DFT results

With HSE06, we obtain for tetragonal Mg₃SrGeN₄ [I4₁/a, #88] a volume per atom of 13.0 Å³/atom. With r2SCAN, we obtain for tetragonal Al₃GaFe₄ [P4/mmm, #123] a volume per atom of 12.8 Å³/atom. With r2SCAN, we obtain for Sr2FeO4 [I4/mmm] a volume per atom of 13.0 Å³/atom. Calculations on rhombohedral ZnAu₂Na₆ [R3̄m, #166] with r2SCAN yield a volume per atom of 24.9 Å³/atom. Calculations on YNiAl4 [Cmcm] with r2SCAN yield a volume per atom of 17.1 Å³/atom. Calculations on monoclinic BiLuSr₂O₆ [P2₁/c, #14] with r2SCAN yield a volume per atom of 14.5 Å³/atom. With PBE0, we obtain for monoclinic Ti₃GeO₈ [P2/m, #10] a volume per atom of 10.1 Å³/atom. With r2SCAN+rVV10, we obtain for tetragonal HgCs₂GeTe₄ [I4̄2m, #121] a volume per atom of 38.0 Å³/atom. With r2SCAN, we obtain for monoclinic Al₂W₃Si₄ [C2, #5] a volume per atom of 13.9 Å³/atom. With r2SCAN, we obtain for HfVMo [Imma] a volume per atom of 17.0 Å³/atom. With HSE06, we obtain for tetragonal CaB₂C₂ [I4/mcm, #140] a volume per atom of 10.6 Å³/atom. With HSE06, we obtain for rhombohedral W₂Sr₃O₉ [R3̄c, #167] a volume per atom of 12.9 Å³/atom. With r2SCAN+rVV10, we obtain for K3BiAs6Se12 [P-3] a volume per atom of 28.5 Å³/atom. Calculations on TiWO4 [I41/amd] with r2SCAN+U yield a volume per atom of 9.7 Å³/atom. With r2SCAN, we obtain for Cs3Tl(SO4)2 [Pmn21] a volume per atom of 19.8 Å³/atom. Calculations on orthorhombic GaY₃Li [Cmcm, #63] with r2SCAN yield a volume per atom of 25.7 Å³/atom.